First-principles data

Calculations on a neutral Nb vacancy (next to 1 Al, 7 Mo and 6 Nb) in Nb6Mo5Al [C2/m] (24-atom cell, from the pure elements) with PET-MAD-S 1.6 (machine-learned potential) yield a formation enthalpy of 4.37 eV.